Calculations on K diffusing by the vacancy mechanism in orthorhombic dinickel silicide (Ni2Si) (Pnma) (Ni-substitutional, in a pair with V_Ni, axes chosen so that c > a > b, rich limits at Δμ_i = 0 or zero vacancy formation energy, whichever is reached first, without other compounds) with optB86b-vdW on r2SCAN geometries (remark: the same calculation in r2SCAN missed its lab check; an upper bound; diffusion in real samples may be far faster) yield a diffusion activation energy at the equilibrium vacancy concentration under Ni-rich conditions of 2.18 eV and a diffusion activation energy at the equilibrium vacancy concentration under Si-rich conditions of 1.37 eV.
Calculations on Ir migration by the vacancy mechanism in TiSi2 (Cmcm) (on Ti's site, paired with a vacancy of Ti, axes a < c < b, rich limits set by the pure elements or spontaneous vacancies, ignoring other compounds) with RPBE on r2SCAN geometries (remark: the same calculation in r2SCAN missed its lab check; diffusion in real samples may be far faster) yield a diffusion activation energy at the equilibrium vacancy concentration under Ti-rich conditions of 6.01 eV and a diffusion activation energy at the equilibrium vacancy concentration under Si-rich conditions of 4.63 eV.
With r2SCAN, we obtain for Mn diffusing by the vacancy mechanism in cubic Mo3Al (Pm-3n) (substitutional on the Mo site, paired with a Mo vacancy, chemical potentials limited by the elemental phases or spontaneous vacancy formation, competing compounds neglected) (remark: this method missed its lab check; an upper bound; diffusion in real samples may be far faster) a diffusion activation energy at the equilibrium vacancy concentration under Mo-rich conditions of 6.33 eV and a diffusion activation energy at the equilibrium vacancy concentration under Al-rich conditions of 5.98 eV.
Calculations on Au diffusing by the vacancy mechanism in hexagonal niobium nitride (NbN) (P-6m2) (substitutional on the Nb site, paired with a Nb vacancy, chemical potentials limited by the elemental phases or spontaneous vacancy formation, competing compounds neglected) with RPBE on r2SCAN geometries (remark: the same calculation in r2SCAN missed its lab check; diffusion in real samples may be far faster) yield a diffusion activation energy at the equilibrium vacancy concentration under Nb-rich conditions of 5.22 eV and a diffusion activation energy at the equilibrium vacancy concentration under N-rich conditions of 3.31 eV.
Calculations on Sb diffusing by the vacancy mechanism in cubic silver (Ag) (Fm-3m) (substitutional on the Ag site, paired with V_Ag) with RPBE on r2SCAN geometries (remark: the same calculation in r2SCAN missed its lab check on differences between solutes) yield an activation energy of diffusion with equilibrium vacancies of 1.03 eV and an activation energy of diffusion at a fixed vacancy concentration of 0.39 eV.
Calculations on Be diffusing by the vacancy mechanism in tetragonal Ti2CN (I41/amd) (ordered-alloy cell, substitutional defect at Ti as a complex with a Ti monovacancy) with PBEsol on r2SCAN geometries (remark: the same calculation in r2SCAN missed its lab check; diffusion in real samples may be far faster) yield a Q with thermal equilibrium vacancies (relative to bulk Ti) of 9.61 eV.
Calculations on Re migration by the vacancy mechanism in NbSi2 (P6222) (on Nb's site, paired with a vacancy of Nb, rich limits set by the pure elements or spontaneous vacancies, ignoring other compounds) with optB86b-vdW on r2SCAN geometries (remark: the same calculation in r2SCAN missed its lab check; diffusion in real samples may be far faster) yield a diffusion activation energy at the equilibrium vacancy concentration under Nb-rich conditions of 8.42 eV and a diffusion activation energy at the equilibrium vacancy concentration under Si-rich conditions of 6.82 eV.
Calculations on Ti migration by the vacancy mechanism in TiSi (Pnma) (self-diffusion, axes b < c < a, rich limits set by the pure elements or spontaneous vacancies, ignoring other compounds) with PBEsol on r2SCAN geometries (remark: the same calculation in r2SCAN missed its lab check; diffusion in real samples may be far faster) yield a diffusion activation energy at the equilibrium vacancy concentration under Ti-rich conditions of 7.03 eV and a diffusion activation energy at the equilibrium vacancy concentration under Si-rich conditions of 5.32 eV.
With PBEsol on r2SCAN geometries, we obtain for Os diffusing by the vacancy mechanism in cubic platinum dialuminide (PtAl2) (Fm-3m) (substitutional on the Al site, paired with an Al vacancy, chemical potentials limited by the elemental phases or spontaneous vacancy formation, competing compounds neglected) (remark: the same calculation in r2SCAN missed its lab check; diffusion in real samples may be far faster) a diffusion activation energy at the equilibrium vacancy concentration under Pt-rich conditions of 2.67 eV and a diffusion activation energy at the equilibrium vacancy concentration under Al-rich conditions of 3.96 eV.
Calculations on Zr diffusing by the vacancy mechanism in hexagonal palladium silicide (Pd2Si) (P-62m) (substitutional on the Pd site, paired with a Pd vacancy, chemical potentials limited by the elemental phases or spontaneous vacancy formation, competing compounds neglected) with PBEsol on r2SCAN geometries (remark: the same calculation in r2SCAN missed its lab check; the whole cell distorts, so it may depend on the cell's size; diffusion in real samples may be far faster) yield a diffusion activation energy at the equilibrium vacancy concentration under Pd-rich conditions of 3.13 eV and a diffusion activation energy at the equilibrium vacancy concentration under Si-rich conditions of 1.98 eV.
With optB86b-vdW on r2SCAN geometries, we obtain for Bi diffusing by the vacancy mechanism in hexagonal zirconium (Zr) (P63/mmc) (substitutional on the Zr site, paired with V_Zr) (remark: the same calculation in r2SCAN missed its lab check on differences between solutes) an activation energy of diffusion with equilibrium vacancies of 2.62 eV and an activation energy of diffusion at a fixed vacancy concentration of 0.46 eV.
Calculations on Na migration by the vacancy mechanism in OsAl (Pm-3m) (on Os's site, paired with a vacancy of Os, rich limits set by the pure elements or spontaneous vacancies, ignoring other compounds) with RPBE on r2SCAN geometries (remark: the same calculation in r2SCAN missed its lab check; an upper bound; diffusion in real samples may be far faster) yield a diffusion activation energy at the equilibrium vacancy concentration under Os-rich conditions of 3.68 eV and a diffusion activation energy at the equilibrium vacancy concentration under Al-rich conditions of 2.95 eV.
With optB86b-vdW on r2SCAN geometries, we obtain for Sc diffusing by the vacancy mechanism in hexagonal Ti2AlC (P63/mmc) (substitutional on the Al site, paired with V_Al) (remark: the same calculation in r2SCAN missed its lab check; a structure wasn't relaxed in its final electronic state; diffusion in real samples may be far faster) a Q with thermal equilibrium vacancies (relative to bulk Al) of 3.95 eV.
Calculations on Bi migration by the vacancy mechanism in Mo (Im-3m) (on Mo's site, paired with a vacancy of Mo) with RPBE on r2SCAN geometries (remark: the same calculation in r2SCAN missed its lab check on differences between solutes) yield an activation energy of diffusion with equilibrium vacancies of 3.61 eV and an activation energy of diffusion at a fixed vacancy concentration of 0.82 eV.
Calculations on Y diffusing by the vacancy mechanism in cubic titanium nitride (TiN) (Fm-3m) (substitutional on the Ti site, paired with a Ti vacancy, chemical potentials limited by the elemental phases or spontaneous vacancy formation, competing compounds neglected) with RPBE on r2SCAN geometries (remark: the same calculation in r2SCAN missed its lab check; diffusion in real samples may be far faster) yield a diffusion activation energy at the equilibrium vacancy concentration under Ti-rich conditions of 5.08 eV and a diffusion activation energy at the equilibrium vacancy concentration under N-rich conditions of 3.32 eV.